Within r2SCAN on HSE06 geometries, the Y–Si complex (Y_La–Si_La) in hexagonal La2O3 (charge 0, spin 1/2, about Cs symmetry, nucleus: La with 7 O at 2.37 to 2.75 Å, 7.0 Å from the atom with the most spin) (remark: this charge is never the stable one; the isotropic part lacks core polarization) is found to have an isotropic ¹³⁹La hyperfine coupling a of 11.4 MHz and an axial ¹³⁹La hyperfine coupling b (A∥ = a + 2b) of -0.32 MHz.